When C1 Se2 (P-3m1, trigonal) is calculated with MS0 (remark: doubtful: it includes the strain energy of another functional's geometry), the energy of formation is 1.56 eV per atom.
When Au1 Ge2 Sr1 (Cmcm, orthorhombic) ((001) in-plane biaxial strain of +1%) is calculated with r2SCAN, the volume is 23.1 Å³ per atom.
We ran PBEsol on I4 Li2 Sn1 (P-1, triclinic) (P-1-type ordering) and found that its energy of formation is -1.07 eV per atom.
We ran HSE06 on Ru2CoAgAl6 (Amm2) and found that its volume is 13.7 Å³ per atom.
When Al1 Ba1 Ca1 O6 Ru1 (F-43m, cubic) is calculated with r²SCAN+SOC (remark: not the ground state), the largest spin moment on one atom is 1.932 μB and the largest orbital moment on one atom, in size is 0.023 μB.
We ran r2SCAN on Ag1 Au2 In2 Ni1 (P3m1, trigonal) and found that its density of states within about 0.2 eV of the Fermi level is 0.275 states/eV per atom, its elastic constant C11 is 116.1 GPa, its elastic constant C12 is 135.6 GPa, its elastic constant C13 is 73.88 GPa, its elastic constant C33 is 85.54 GPa and its elastic constant C44 is 7.83 GPa.
When C3H9In (P4_2/n, tetragonal) (P = 3 GPa) is calculated with HSE06+D3(BJ), the lowest optical phonon at the zone centre (negative if imaginary) is -127.8 cm⁻¹.
When Ti5Al4 (P63/mcm) is calculated with r²SCAN+D3(BJ)-ATM, the volume is 16.0 Å³ per atom.
When Al2 Cu3 Ni1 (Pmmm, orthorhombic) is calculated with r2SCAN, the density of states within about 0.2 eV of the Fermi level is 0.281 states/eV per atom, the shear modulus (Hill average) is 64.15 GPa, the Young's modulus (Hill average) is 169.7 GPa, the Poisson's ratio (Hill average) is 0.322, the longitudinal speed of sound in a polycrystal is 5.909 km/s and the transverse speed of sound in a polycrystal is 3.025 km/s.
We ran rev-vdW-DF2 on TiPt2S5Se (Cm) (+1.5% uniaxial strain along [100], other dimensions held) and found that its energy relative to the unstrained cell is 0.421 meV/atom and its uniaxial stress, positive in tension is 0.635 GPa.
We ran PBEsol on C1 Si1 (P3m1, trigonal) (-2% uniaxial strain parallel to [1-100]) and found that its onset of strong absorption (10 per μm) is 4.469 eV, its reflectance at 589 nm is 22.91 %, its refractive index at 589 nm is 2.837, its extinction coefficient at 589 nm is 0.000, its refractive index at 193 nm is 4.000 and its extinction coefficient at 193 nm is 2.009. Experimentally, unstrained C1 Si1 (wurtzite, P63mc) has a refractive index of 2.648 (at 589.5 nm).
We ran TASK on F6 Mo1 Sb1 (P-3, trigonal) (remark: not the ground state) and found that its largest spin moment on one atom is 2.728 μB.
We ran PBEsol on Cr8 Ga1 In1 (P4/m, tetragonal) and found that its lattice constant a is 6.530 Å, its lattice constant c is 2.931 Å, its density is 7.981 g/cm³, its mean distance to the nearest neighbour is 2.446 Å, its shortest distance from In to its first shell of neighbours is 2.677 Å and its longest distance from In to its first shell of neighbours is 2.931 Å.
When Al1 Ir1 Sr1 Ti1 (F-43m, cubic) is calculated with r2SCAN, the calculated smallest direct gap is 0.911 eV.
We ran HSE06 on MgLa2ZrO6 (R-3) (+1.5% biaxial strain in the (0001) plane, other dimensions held) and found that its calculated band gap is 5.94 eV.
When As1 Ca4 Cl1 Se2 (I4/mmm, tetragonal) is calculated with MACE-MPA-0 (machine-learned potential) (remark: without LO-TO splitting), the top optical phonon is 201 cm⁻¹.